First-principles data

- half-Heusler MnCoSb in F-43m, (110) surface: r2SCAN work function φ 4.3 eV
- AlFe<sub>4</sub>B<sub>4</sub> in Immm, #71, (121) surface: r2SCAN work function φ 4.9 eV
- Ca<sub>5</sub>As<sub>3</sub> in P6<sub>3</sub>/mcm, #193, (11-21) surface: r2SCAN+rVV10 work function φ 2.6 eV
- Ta4PtZn2 in P6222, (11-26) surface: r2SCAN work function φ 4.3 eV
- LaPt4Hg in Cmmm, (041) surface: r2SCAN work function φ 4.2 eV
- Au<sub>2</sub>Zr<sub>4</sub>C<sub>3</sub> in R-3m, #166, (0001) surface: r2SCAN work function φ 3.5 eV
- Ta3Nb in Fm-3m, (210) surface: r2SCAN+rVV10 work function φ 4.2 eV
- Pt<sub>2</sub>Ru in P-3m1, #164, (0001) surface: r2SCAN work function φ 5.3 eV
- Al<sub>2</sub>Rh in Fm-3m, #225, (331) surface: r2SCAN work function φ 4.4 eV
- TiInB in P-6m2, (0001) surface: r2SCAN work function φ 4.1 eV
- NbZr<sub>2</sub>Si<sub>2</sub> in P4/mbm, #127, (100) surface: r2SCAN work function φ 3.9 eV
- hcp Cd, (10-13) surface: r2SCAN+rVV10 work function φ 4.1 eV; vs experimental value: Cd (hexagonal close-packed, P63/mmc): work function 4.07 eV (photoelectric)
- SnGaScSrBaO<sub>3</sub> in P4/nmm, #129, (100) surface: PBEsol work function φ 2.6 eV
- Nb<sub>6</sub>O in P-1, #2, (-111) surface: r2SCAN work function φ 3.5 eV
- Pr3Sm2Ge3 in P63/mcm, (10-12) surface: PBEsol work function φ 3.2 eV
- HgBa in Pm-3m, #221, (321) surface: r2SCAN work function φ 2.4 eV
- AlPt<sub>8</sub> in I4/mmm, #139, (301) surface: r2SCAN work function φ 5.5 eV
- Ti<sub>4</sub>N<sub>5</sub> in C2/m, #12, (101) surface: r2SCAN work function φ 3.8 eV
- GaPd<sub>2</sub>Ge in P2<sub>1</sub>/m, #11, (10-1) surface: r2SCAN work function φ 4.7 eV
- PtTe<sub>5</sub> in P2/m, #10, (001) surface: r2SCAN+rVV10 work function φ 4.5 eV
- SnNi<sub>4</sub>Ge in P2<sub>1</sub>/m, #11, (210) surface, non-spin-polarized: r2SCAN work function φ 4.7 eV
- AlHf<sub>2</sub>N MAX phase, (10-11) surface: r2SCAN+rVV10 work function φ 4.0 eV
- InAu<sub>2</sub>Te<sub>6</sub> in P-31m, #162, (3-1-21) surface: r2SCAN work function φ 4.9 eV
- antiperovskite La3InN in Pm-3m, (211) surface: r2SCAN work function φ 2.5 eV
- Al<sub>2</sub>RhLi in Fm-3m, #225, (111) surface: r2SCAN+rVV10 work function φ 3.4 eV
- In<sub>5</sub>Au<sub>2</sub>K<sub>3</sub> in Ibam, #72, (101) surface: r2SCAN work function φ 2.9 eV
- D03 CoFe<sub>3</sub> in Fm-3m, #225, (210) surface: r2SCAN work function φ 4.2 eV
- La3Nd2Ge3 in P63/mcm, (0001) surface: r2SCAN work function φ 2.3 eV
- Th<sub>4</sub>Ge<sub>3</sub>Bi in I4/mmm, #139, (100) surface: r2SCAN+rVV10 work function φ 3.7 eV
- Al<sub>2</sub>GeC in P6<sub>3</sub>/mmc, #194, (10-12) surface: r2SCAN work function φ 3.9 eV
- CuV in P4/nmm, #129, (100) surface: r2SCAN work function φ 3.7 eV
- CoSmGe<sub>2</sub> in Cmcm, #63, (131) surface, non-spin-polarized: r2SCAN work function φ 4.0 eV